H-covered Si(001)-2×1, band of the Ge-H stretch of GeH bonded to B, Ge and two Si (one mode per cell) at the reacting site after the step BH3(g) + H* → BH2* + H2(g) (at a surface Ge atom next to Ge), 2.4 nm² cell / r2SCAN+rVV10 (remark: the product may have lower forms) / mean bond distance of the stretching bonds: 1.548 angstrom / Cartesian force constant of the bonded pair projected onto the bond axis: 14.4 eV/Å²
W(CH3) adsorbed on the W(110) surface / rev-vdW-DF2 (remark: this method missed its lab check) / formation energy, ΔE_form, using solid W, CH4 gas and H2 gas as references: 1.41 eV
β-ZrF4(100) slab with one ZrF4 unit added, reaction Zr* + F* + Ga(NMe2)3(g) → Zr(NMe2)* + GaF(NMe2)2(g) at the added Zr atom (originally bonded to 6 F), 1.54 nm² cell / RPBE//r2SCAN+rVV10 (remark: not checked against measurements) / reaction energy of the ligand's uptake: 0.16 eV
(101) surface of α-cristobalite SiO2 with a single-silanol density of 4.9 nm⁻², In atom (in C2H6InO3; bonded to 2 C, and to O of the surface) of the adsorbed product of the step O-InMe2* + O3 → O-InMe(CH2-OOOH)* (earlier: InMe3 binds at O-H and loses Me as CH4), coverage 0.61 per nm² / r2SCAN on r2SCAN+rVV10 geometries (remark: the product may have lower forms) / ground-state QTAIM charge of In: 1.43 e / atoms-in-molecules (AIM) charge on In with the core vacancy present and its charge counted: 1.82 e / adsorbate Bader electron gain in the core-hole state (overstates charge transfer): 0.17
amorphous phase of In-Ga-Zn-O with 1:3:2 cation stoichiometry, O atom (bonded to 1 In and 2 Ga; 3.45 Å from the defect) at an O vacancy (charge +2; the missing O was bonded to 2 In, 1 Ga and 1 Zn; nearest metals Ga at 2.1 Å, In at 2.3 Å, Zn at 2.5 Å, In at 2.7 Å and Ga at 3.6 Å) / DFT (r2SCAN) (remark: not checked against measurements; a learned potential made the glass; includes a lasting rearrangement of the glass; without the cell's charged background, about 0.2 eV higher per unit of positive charge; with the core hole its sign may differ) / O 1s XPS binding energy shift (initial-state approximation) referenced to the mean of all O sites in the defect-free film: -0.12 eV / O 1s binding energy shift in the initial-state approximation, relative to the same atom without the defect: 0.11 eV
amorphous InGaZnO4 with 6.9 OH groups/nm², N atom (in a molecule with no bond to the surface; bonded to 2 C and Si; accepting an H bond from O) of intact adsorbed SiMe3(NMe2), coverage 0.86 per nm² / r2SCAN+rVV10 (remark: one small patch, and a learned potential made the glass; the surface is metastable, as it has a lower form) / shortest N-C bond distance: 1.46 angstrom / largest bonded N–C distance: 1.47 angstrom / length of the N–Si bond: 1.78 angstrom / acceptor···H separation in the H bond accepted from O–H: 1.64 angstrom / vertical distance above the highest heavy atom of the adsorbate-free surface: 1.2 angstrom
gaseous CoH2Cl, name: chlorodihydridocobalt / B2GP-PLYP-D3(BJ)//ωB97X-D3(BJ) (remark: not checked against measurements) / vertical electron detachment energy of the anion: 3.55 eV
β-trisilicon tetranitride, Re at the Si position (Re_Si), in its lowest form at each charge / DD-r2SCAN (remark: the supercell may bias an open shell's anisotropy; not checked against measurements) / lowest principal value of the force dipole tensor at defect charge q = +1, Fermi level at the top of the valence band (positive when it dilates the crystal): 5.3 eV / intermediate principal value of the elastic dipole tensor (positive = expansive) for charge state +1, Fermi level at the VBM: 15.4 eV / maximum principal elastic dipole, charge +1, EF − E_VBM = 0 (positive for expansion): 15.7 eV
the reaction O2* → 2 O* on Ni(111) / rev-vdW-DF2 (remark: it probably has a faster way to split) / transition-state O–O bond length for the bond being broken: 1.51 angstrom / transition-state imaginary-mode wavenumber with immobile slab atoms, sign dropped: 7 1/cm / net atomic Bader charges summed over the adsorbate in the transition state: -0.93 e / ZPE correction to the forward barrier: -0.02 eV
the gas-phase dissociative ionization e⁻ + MnCl(CO)2 → Mn(CO)2⁺ + Cl + 2 e⁻ / r2SCAN-D4//ωB97X-D3(BJ) (remark: not checked against measurements) / 0 K thermochemical threshold energy: 11.01 eV
antipolar orthorhombic (Pbca) HfO2 with Ce on 12.5% of the cation sites, with the dopants filling adjacent cation planes in turn, normal to the polar phase's c axis, stress-free, Hf28Ce4O64 cell / HSE06 on r2SCAN+rVV10 geometries (remark: not checked against measurements) / calculated Eg (counting any defect levels): 4.0 eV
clean Cu(111) surface, reaction C2F3O2* → C2F3O* + O* at a full inhibitor layer of CF3COOH (bound by CF3COOH → C2O2F3* + ½ H2; 6.1 per nm²), 1.48 nm² cell / transition-state theory on rev-vdW-DF2//r2SCAN+rVV10 (remark: r2SCAN+rVV10 missed its lab check on layers' densities and losses; faster ways of decomposing weren't searched; other bonds change too; the product can fall back, so it assumes a further step that takes 1 s; the products may lie far above their lowest places) / log10 of the site-normalised net rate (s⁻¹) at 150 °C, parallel reactions not considered: -23.1 / log10 of the site-normalised net rate (s⁻¹) at 250 °C, parallel reactions not considered: -18.7 / log10 of the site-normalised net rate (s⁻¹) at 350 °C, parallel reactions not considered: -15.7 / log10 of the site-normalised net rate (s⁻¹) at 450 °C, parallel reactions not considered: -13.5
wurtzite ZnO doped with 50% Mg on the cation sites, (0001) film at -2% biaxial strain, one quasi-random Zn24Mg24O48 cell / DFT-PBEsol (remark: not checked against measurements) / c-axis longitudinal speed of sound under open-circuit conditions: 7.40 km s⁻¹
the aqueous equilibrium [TaO(OH)3(H2O)2] + NH2OH ⇌ [Ta(NH2O)(OH)4(H2O)] + H2O, ligand, in any protonation state: hydroxylamine / ωB97M-V/SMD//B3LYP-D4 with 12 explicit outer waters (remark: not checked against measurements, and ωB97M-V/SMD's mean absolute error on binding constants is 1.8 log units) / log K value for the reaction at 25 °C: 4.8 / standard reaction free energy ΔG° at 25 °C: -27.1 kJ/mol
wurtzite Al0.67Sc0.33N doped with 16.7% Ga on the cation sites, (0001) film at -3% biaxial strain, one quasi-random Al24Sc16Ga8N48 cell / DFT (r2SCAN) (remark: not checked against measurements) / unit-cell parameter a: 3.174 angstrom / c-axis lattice parameter: 5.227 angstrom
elementary step Mo(NH2)I4* → Mo(NH2)I3* + I* on β-Mo2N(001) (Mo/N termination) / RPBE//rev-vdW-DF2 (remark: no saddle, as the path falls straight to the products; the top lies below the separated reactants or products) / barrier along the proposed path, relative to the adsorbed reactant: -0.21 eV